Simulation summary

crystal & space group & case & theory & remark & result \\
\hline
monoclinic ordered In0.5Ga0.25Al0.25N & Cm, monoclinic & uniaxial strain ∥ [100]: +1% & GFN1-xTB (tight binding) & - & energy relative to the unstrained structure 0.452 meV per atom; σ_uniaxial (tensile > 0) 0.981 GPa \\
trigonal MgCdNF & P3m1, trigonal & (0001)-plane biaxial strain: -1.5% & PET-OMat-S (machine-learned potential) & - & energy relative to the unstrained structure 2.989 meV per atom; average of the two in-plane principal stresses (tension taken as positive) -2.058 GPa \\
monoclinic ordered W0.5Mo0.5S0.25Se1.75 & Pm, monoclinic & (001)-plane biaxial strain: +3% & PET-OMat-S+D3(BJ) (machine-learned potential) & - & energy relative to the unstrained structure 23.29 meV per atom; average of the two in-plane principal stresses (tension taken as positive) 6.130 GPa \\
rhombohedral InAlO3 & R32, rhombohedral & (10-10)-plane biaxial strain: -2.4% & MACE-MPA-0+D3(BJ) (machine-learned potential) & - & energy relative to the unstrained structure 12.48 meV per atom; average of the two in-plane principal stresses (tension taken as positive) -7.971 GPa \\
Ti2NbCo9 & Cmmm & +3.6% uniaxial strain along [100] & PET-MAD-S 1.6 (machine-learned potential) & - & energy relative to the unstrained structure 12.86 meV per atom; σ_uniaxial (tensile > 0) 9.602 GPa \\
wurtzite GaP & P63mc & -1.5% biaxial strain in the (0001) plane, other dimensions held & PET-MAD-S 1.6 (machine-learned potential) & - & energy relative to the unstrained structure 6.021 meV per atom; average of the two in-plane principal stresses (tension taken as positive) -3.289 GPa \\
MgZn3O4 & P3m1 & +2.4% biaxial strain in the (0001) plane, other dimensions held & DFT-PBE & - & energy relative to the unstrained structure 11.90 meV per atom; average of the two in-plane principal stresses (tension taken as positive) 6.331 GPa \\
In3AlO6 & R3 & +3% shear strain between [11-20] and [0001] & DFT-PBE & - & energy relative to the unstrained structure 2.216 meV per atom; σ_shear 1.975 GPa \\
orthorhombic LiCuS2 & Pnnm, orthorhombic & under biaxial strain of -4.5% in the (010) plane, other dimensions fixed & DFT-PBEsol & - & energy relative to the unstrained structure 30.72 meV per atom; average of the two in-plane principal stresses (tension taken as positive) -7.337 GPa \\
cubic SiO2 & Fd-3m, cubic & (110)-plane biaxial strain: +2% & PET-OMAD-S+D3(BJ) (machine-learned potential) & - & energy relative to the unstrained structure 10.42 meV per atom; average of the two in-plane principal stresses (tension taken as positive) 4.877 GPa \\
rhombohedral PbSnCl4 & R-3m, rhombohedral & (11-20)-plane biaxial strain: -3.6% & DFT-PBE & - & energy relative to the unstrained structure 12.38 meV per atom; average of the two in-plane principal stresses (tension taken as positive) -2.061 GPa \\
monoclinic ordered Sn0.5Si0.5O2 & P21, monoclinic & +1.5% uniaxial deformation along [001], cell otherwise fixed & DFT-PBE & - & energy relative to the unstrained structure 0.520 meV per atom; σ_uniaxial (tensile > 0) 0.510 GPa \\
BaPbTi2O6 & Amm2 & +0.8% uniaxial strain along [001] & DFT-PBEsol & - & energy relative to the unstrained structure 0.257 meV per atom; σ_uniaxial (tensile > 0) 1.123 GPa \\
trigonal ordered Sn0.25Ge0.625Si0.125 & P3m1, trigonal & uniaxial strain ∥ [0001]: +0.75% & DFT (LDA) & - & energy relative to the unstrained structure 0.542 meV per atom; σ_uniaxial (tensile > 0) 1.012 GPa \\
Ge3Si2 & R3m & -2.4% biaxial strain in the (0001) plane & PET-OMAD-S (machine-learned potential) & - & energy relative to the unstrained structure 13.31 meV per atom; average of the two in-plane principal stresses (tension taken as positive) -4.273 GPa \\
MnFeCo3Pd3 & Pmmm & +1.5% shear strain between [100] and [001] & PET-OMat-S (machine-learned potential) & - & energy relative to the unstrained structure 0.984 meV per atom; σ_shear 1.602 GPa \\
trigonal LiCaGaAs2 & P3m1, trigonal & (0001)-plane biaxial strain: -2.4% & SevenNet-l3i5+D3(BJ) (machine-learned potential) & - & energy relative to the unstrained structure 6.991 meV per atom; average of the two in-plane principal stresses (tension taken as positive) -2.383 GPa \\
cubic Ti3NbC4 & P-43m, cubic & uniaxial strain ∥ [110]: +2% & GFN1-xTB (tight binding) & - & energy relative to the unstrained structure 1.185 meV per atom; σ_uniaxial (tensile > 0) 1.514 GPa \\
cubic Na3SbO4 & P-43n, cubic & (111)-plane biaxial strain: -1% & PET-OMat-S (machine-learned potential) & - & energy relative to the unstrained structure 0.421 meV per atom; average of the two in-plane principal stresses (tension taken as positive) -0.388 GPa \\
triclinic ordered KLi4Ta0.5Nb0.5O5 & P1, triclinic & under biaxial strain of +1.6% in the (010) plane, other dimensions fixed & DFT (LDA) & - & energy relative to the unstrained structure 2.936 meV per atom; average of the two in-plane principal stresses (tension taken as positive) 3.270 GPa \\
monoclinic PtNi3 & C2/m, monoclinic & uniaxial strain ∥ [010]: -1% & MEAM (force field) & - & energy relative to the unstrained structure 1.002 meV per atom; σ_uniaxial (tensile > 0) -2.713 GPa \\
Ba2LaCu3O7 & Pmmm & +1.5% biaxial strain in the (001) plane & DFT-PBE & - & energy relative to the unstrained structure 4.426 meV per atom; average of the two in-plane principal stresses (tension taken as positive) 3.343 GPa \\
ScNbC2 & R-3m & +0.5% biaxial strain in the (0001) plane & AM05 & doubtful: it includes the strain energy of another functional's geometry & energy relative to the unstrained structure 3.397 meV per atom \\
orthorhombic ordered Ga0.5Al0.5N & Pmn21, orthorhombic & (001)-plane biaxial strain: -0.8% & SevenNet-0+D3(BJ) (machine-learned potential) & - & energy relative to the unstrained structure 1.900 meV per atom; average of the two in-plane principal stresses (tension taken as positive) -3.502 GPa \\
ReO3-type AlF3 & - & (001)-plane biaxial strain: +1% & DFT (r2SCAN) & - & energy relative to the unstrained structure 2.034 meV per atom; average of the two in-plane principal stresses (tension taken as positive) 3.463 GPa \\
tetragonal Li5VP2O9 & I4/mcm, tetragonal & under biaxial strain of +1% in the (100) plane, other dimensions fixed & MACE-MPA-0 (machine-learned potential) & - & energy relative to the unstrained structure 1.132 meV per atom; average of the two in-plane principal stresses (tension taken as positive) 1.719 GPa \\
ordered TiTe1.5S0.5 & - & 2D sheet, +3% equibiaxial in-plane strain & WC & - & energy relative to the unstrained structure 9.048 meV per atom; average in-plane stress (tensile positive) 1.696 N/m \\
monoclinic ordered Ta0.25Nb0.75P & C2, monoclinic & uniaxial strain ∥ [100]: -0.5% & DFT-PBEsol & - & energy relative to the unstrained structure 0.485 meV per atom; σ_uniaxial (tensile > 0) -1.886 GPa \\
tetragonal Ba3TaTi2O9 & P4/mmm, tetragonal & uniaxial strain ∥ [100]: -3% & SevenNet-l3i5 (machine-learned potential) & - & energy relative to the unstrained structure 9.518 meV per atom; σ_uniaxial (tensile > 0) -7.717 GPa \\
wurtzite SiGe & P63mc & +3.6% biaxial strain in the (0001) plane, other dimensions held & vdW-DF-cx & - & energy relative to the unstrained structure 32.52 meV per atom; average of the two in-plane principal stresses (tension taken as positive) 6.132 GPa \\
orthorhombic Pd3Cu & Cmmm, orthorhombic & (001)-plane biaxial strain: +1.6% & MEAM (force field) & - & energy relative to the unstrained structure 5.051 meV per atom; average of the two in-plane principal stresses (tension taken as positive) 3.650 GPa \\
tetragonal Ba2TiSnO6 & P4mm, tetragonal & (001)-plane biaxial strain: +1% & PET-OMAD-S (machine-learned potential) & - & energy relative to the unstrained structure 2.460 meV per atom; average of the two in-plane principal stresses (tension taken as positive) 2.891 GPa \\